HSE06 gives F on O's site next to Sr on Hf's site in HfO2 (Pca21) (charge 0, spin 1/2, on the O site with 3 Hf at a mean 2.10 Å, about C1 symmetry, nucleus: Hf with 7 O at 2.01 to 2.33 Å, 2.08 Å from the atom with the most spin) (remark: this charge is never the stable one; the electron may be partly the host's own) a ∫(ρ↑ − ρ↓) dV over the atom's Voronoi cell of -0.012 electrons, an integrated s spin density inside the atomic PAW sphere of -0.001 electrons, an integrated p spin density inside the atomic PAW sphere of -0.001 electrons and a d-projected spin magnetization within the atom's PAW sphere of -0.011 electrons.